DFT results

According to HSE06 hybrid DFT, Ag2CdGeTe4 [I-4] has a calculated HOMO-LUMO gap of 0.794 eV.
At the HLE17 level, Sb substituting for S (next to 3 Ba and 3 Ca) in Ba2CaS3 [P-3m1] (1 in 12) shows a net spin magnetic moment per cell of 1 μ_B and a largest on-site spin moment of 0.326 μ_B.
At the HSEsol level, U2Co2Al [P4/mbm] shows a calculated Eg of 0.0 eV.
At the vdW-DF level, Mg2Sc2Ag3 [R-3m] (remark: doubtful: it includes the strain energy of another functional's geometry) shows an E_form of -0.2 eV atom⁻¹.
At the DFT-LDA level, a Te substitutional on P (next to 4 Al) in In2Al5P3As4 [R3m] (1-in-9 replacement) (remark: doubtful: it includes the strain energy of another functional's geometry) shows a substitution energy of 1.2 eV.
At the r2SCAN meta-GGA level, the neutral Mg vacancy in MgB2C2 [Pnnm] (cell size N_atoms = 60) shows an average outward movement of the atoms coordinating the defect site of 0.031 Å and a maximum atomic displacement in the host lattice of 0.243 Å.
According to vdW-DF2, a Zn substitutional on Cu in Cu2O3 [Fdd2] (1-in-12 replacement) (remark: doubtful: a missing or small moment may come from starting with too little spin, or none) has a calculated HOMO-LUMO gap of 0.000 eV.
According to DFT-LDA, Mo2W2ReS9Te [Cm] (remark: doubtful: it includes the strain energy of another functional's geometry) has an excess enthalpy over a mechanical mixture of Cm Mo4ReS9Te and Cm W4ReS9Te of 0.632 meV atom⁻¹.